DFT results

formula; system; method; remark; bond dissociation energy at 0 K [eV]
the gas-phase dissociation RuOCl4 → RuOCl3 + Cl; -; B2GP-PLYP-D3(BJ)//ωB97X-D3(BJ); not checked against measurements; 1.88
gas-phase dissociation AlMe2(OSiMe3) → AlMe(OSiMe3) + CH3; -; PBE0-D3(BJ)//ωB97X-D3(BJ); not checked against measurements; 3.39
gas-phase dissociation SiH3CH2SiH2Me → SiH2Me + CH2SiH3; parent molecule: 1,3-disilabutane; ωB97M-V//ωB97X-D3(BJ); not checked against measurements; 3.85
the gas-phase dissociation SnH2(C2H4) → SnH(C2H4) + H; -; r²SCAN-D4//ωB97X-D3(BJ); not checked against measurements; 2.47
loss of SH from V(SH)2 to give V(SH) in the gas phase; -; ωB97M-V//ωB97X-D3(BJ); not checked against measurements; 3.42
gas-phase dissociation Ir(MeCp)(C2H4)2 → Ir(MeCp)(C2H4) + C2H4; -; ωB97M-V//ωB97X-D3(BJ); not checked against measurements; 2.07
gas-phase dissociation AlH(NMe2)2 → Al(NMe2)2 + H; -; r²SCAN-D4//ωB97X-D3(BJ); not checked against measurements; 3.51
the gas-phase dissociation MoCpBr2 → MoCpBr + Br; -; PBE0-D3(BJ)//ωB97X-D3(BJ); not checked against measurements; 3.40